orthorhombic SnCdAg<sub>2</sub>S<sub>4</sub> in Pmn2<sub>1</sub>, #31; r2SCAN meta-GGA; volume 24.6 Å³ per atom
tetragonal MnSmSi in P4/nmm, #129; r2SCAN meta-GGA (remark: only rough, in a semimetal); second-highest principal plasma energy divided by the highest 0.87
orthorhombic GaScS<sub>3</sub> in Cmc2<sub>1</sub>, #36; HSE06+D3; volume 20.1 Å³ per atom
monoclinic HfZn<sub>2</sub>O<sub>4</sub> in C2/m, #12; B3LYP; calculated band-gap energy 4.79 eV
monoclinic ScVO<sub>8</sub>Te<sub>2</sub> in P2<sub>1</sub>/c, #14; AMSET without the carriers' screening of phonons (r2SCAN's bands fitted to HSE06's, with spin-orbit coupling); Fröhlich scattering fraction for electrons in the impurity-free crystal at 900 K 95 %; ratio of the maximum n-type power factor along the best axis to the worst-axis power factor at the same carrier concentration (AMSET, 900 K) 10.2; maximum n-type power factor along the best axis at 900 K (AMSET) 0.3 μW/(cm K²); electrical conductivity σ calculated with AMSET for 10¹⁹ cm⁻³ electron doping at 900 K 0.00 S/cm; electron mobility at n = 10¹⁹ cm⁻³ and 900 K (AMSET) 0.0 cm² V⁻¹ s⁻¹
tetragonal Bi<sub>2</sub>Sr<sub>4</sub>O in I4mm, #107; r2SCAN+rVV10; formation energy per atom -1.74 eV atom⁻¹
monoclinic ZnBa<sub>2</sub>O<sub>3</sub> in C2/c, #15; r2SCAN0, of the electrons alone, at long wavelengths; n<sub>max</sub> − n<sub>min</sub> 0.037; refractive index 1.905
rhombohedral SiTe in R3m, #160, carriers: electrons, per-atom: 0.05; r2SCAN meta-GGA; r2SCAN superconducting transition temperature at a doping of 0.05 electrons per atom 11.2 K; superconducting T<sub>c</sub> from an anisotropic r2SCAN calculation with 0.05 extra electrons/atom 11.3 K; r2SCAN λ<sub>ep</sub> at 0.05 e⁻/atom doping 1.13; r2SCAN logarithmically averaged phonon energy ħω_log with 0.05 added electrons per atom 11.0 meV